DFT results

Ti2Ta2NbCo5 [P4/mmm] (+3% biaxial strain in the (110) plane) was studied in vdW-DF, where its volume equals 14 Å³ per atom.

Within SevenNet-0 (machine-learned potential), Zn4Sn2SiGeN8 [#1] ((001)-plane biaxial strain: -1%) is found to have an energy relative to the unstrained cell of 2.084 meV/atom and a mean in-plane stress, positive in tension of -2.672 GPa.

Within LDA, Sr2TiSnO6 [P4/mmm] (on the lattice of Ba2TiSnO6) (remark: doubtful) is found to have a hole mass (harmonic mean over directions) of 1.112 m_e.

TiPtSi [#216] was studied in PBE, where its mean electronic relative permittivity equals 17.91, its long-wavelength refractive index (mean over directions) equals 4.231 and its birefringence (extraordinary less ordinary index) equals 0.000.

Sr2TiRuO6 [#87] was studied in PBE+rVV10L, where its volume equals 12 Å³ per atom.

ZnMnTe2 [#47] ((010)-plane biaxial strain: +2.25%) was studied in PBEsol, where its longest distance from Zn to its first shell of neighbours equals 2.900 Å and its strain normal to the (010) plane equals -1.778 %.

Within HSE06@PBE, K2NaCl3 [P-3m1] (+1.5% biaxial strain in the (0001) plane, other dimensions held) is found to have a calculated smallest direct gap of 6.319 eV.

GeSiO4 [#65] was studied in PBEsol+U, where its calculated band gap equals 3.1 eV.